Calculated properties

Task: estimate the rev-vdW-DF2//r2SCAN+rVV10 result for O2 adsorbate on a dried a-SiO2 slab with strained, exposed Si and 1.4 free OH groups/nm² (coverage 0.69 × 10¹⁴ cm⁻², molecular state) (remark: the same calculation in r2SCAN+rVV10 missed its lab check; one small patch, and a learned potential made the glass; the surface is metastable, as it has a lower form).
Answer: adsorption energy (negative if bound) -0.16 eV

Q: What does ωB97M-V//r2SCAN+rVV10 give for NH2 on amorphous Al2O3 with 7.2 OH/nm² (coverage 0.90 × 10¹⁴ cm⁻², molecular state) (remark: not checked against measurements; one small patch, and a learned potential made the glass; the surface is metastable, as it has a lower form)?
A: The adsorption energy (negative if bound) is -0.98 eV.

Task: estimate the RPBE-D3//r2SCAN+rVV10 result for AlMe3 adsorbed on hydroxylated monoclinic HfO2(-111), with 2.3 terminal OH and 2.3 bridging OH per nm² (coverage 0.76 × 10¹⁴ cm⁻², molecular state) (remark: not checked against measurements; counts from the monomer, though the vapour can be largely dimers).
Answer: adsorption energy (negative if bound) -1.48 eV

Q: What does RPBE-D3//r2SCAN+rVV10 give for Si(OEt)4 adsorbed on Si(111), with one CH3 on each top Si atom (coverage 0.87 × 10¹⁴ cm⁻², molecular state) (remark: not checked against measurements)?
A: The adsorption energy (negative if bound) is -0.58 eV.

Task: estimate the optB88-vdW//rev-vdW-DF2 result for Ru(cymene)(chd) adsorbed on Ru(10-15) (chd: 1,3-cyclohexadiene, cymene: p-cymene) (remark: the same calculation in rev-vdW-DF2 missed its lab check).
Answer: adsorption energy (negative if bound) -5.51 eV and formation energy (against Ru(s), CH4(g) and H2(g)) 10.32 eV

Q: What does r2SCAN+rVV10//rev-vdW-DF2 give for Mo(N(CH3)2)4 adsorbed on Mo(110) precovered with 9.1 C per nm² (1.75 nm² surface supercell) (remark: the same calculation in rev-vdW-DF2 missed its lab check on clean surfaces; the surface itself rearranges; the layer rearranges into a lower form than its reference; it may split as it lands; the layer has a lower arrangement that the search missed; may include a further rebuilding of the surface)?
A: The adsorption energy (negative if bound) is -5.05 eV.

Task: estimate the ωB97M-V//r2SCAN+rVV10 result for MoO2Cl2 on pristine rutile-type TiO2(110) (coverage 0.87 × 10¹⁴ cm⁻², molecular state) (remark: not checked against measurements; depends on the slab's thickness; at best metastable, as a reacted form is lower in r2SCAN+rVV10).
Answer: adsorption energy (negative if bound) -1.39 eV

Task: estimate the RPBE//rev-vdW-DF2 result for HN(CH3)2 adsorbed on δ-Ni2Si(100) (b < a < c setting) with Ni termination (remark: the same calculation in rev-vdW-DF2 missed its lab check).
Answer: adsorption energy (negative if bound) -0.76 eV and formation energy (against CH4(g), NH3(g) and H2(g)) 1.43 eV